r²SCAN+SOC predicts that tungsten substituting for vanadium in zircon gadolinium vanadate (25% W) (remark: doubtful) has a net spin magnetization integrated over the cell of 27.29 μ_B, a maximum spin magnetic moment on a single atom of 6.698 μ_B and a maximum absolute site-resolved orbital moment m_orb of 0.114 μ_B.

GGA-PBEsol predicts that a neutral hydrogen interstitial defect in TlMnSbI6 in P312 (27-atom cell) has a net spin magnetization integrated over the cell of 14 μ_B and a maximum spin magnetic moment on a single atom of 4.431 μ_B.